Simulation summary

r²SCAN+rVV10 gives a surface Ir atom (bonded to 9 Ir, and to C of the adsorbate; 1.1 Å below the adsorbate-free surface's top heavy atom) beside intact adsorbed hexafluorobutadiene on Ir(111), with a quarter layer of O in fcc hollows (2×2) (coverage 0.98 per nm²) (remark: at best metastable, as a reacted form is lower; a bond of the surface opens) a length of the shortest iridium–iridium bond of 2.70 Å, a d_max(Ir–Ir) of 2.78 Å and an Ir(surface)-C(adsorbate) bond distance of 2.07 Å.